Crystal & Symmetry & Theory & Remark & Energy of mixing from Sn2MoSiO6 and Ge2MoSiO6 in the R3 structure [meV/atom] \\
\hline
rhombohedral SnGeMoSiO6 & No. 146 & rVV10 & doubtful: the cell and its end members may not have kept one structure & -3.049 \\